Simulation summary

Compound, Symmetry, Functional, r²SCAN+U emission energy Eem of Mn²⁺ [eV]
clinopyroxene magnesium metagermanate, #15, "r²SCAN+U, scaled to measurement", 1.83
ZnSb2O4, P42/mbc, "r²SCAN+U, scaled to measurement", 1.66
ZnMoTeO6, #18, "r²SCAN+U, scaled to measurement", 1.87
catangasite (Ca3Ga3TaSi2O14), -, "r²SCAN+U, scaled to measurement", 2.07